[r2SCAN+rVV10] tetragonal Mg₂SeS (P-4m2): lattice thermal conductivity in its best direction at 300 K by the Boltzmann equation in r2SCAN = 21.15 W/(m K)
[r²SCAN] rhombohedral CdBe₃S₄ (R3m): lattice thermal conductivity in its best direction at 300 K by the Boltzmann equation in r2SCAN = 20.37 W/(m K)